Computed values

hybrid DFT (HSE06) predicts that Ga on Hf's site near the interface of amorphous HfO2 on amorphous InGa3Zn2O8 (1.7 Å into the amorphous HfO2 from interface 1, at a site bonded to 5 O) (remark: one site in one model; this method missed its lab check) has a transition level above valence band of amorphous InGa3Zn2O8 (0/-1) of 1.05 eV, a transition level below conduction band of amorphous InGa3Zn2O8 (0/-1) of 1.81 eV, a transition level above valence band of amorphous HfO2 (0/-1) of 0.50 eV and a transition level below conduction band of amorphous HfO2 (0/-1) of 5.06 eV.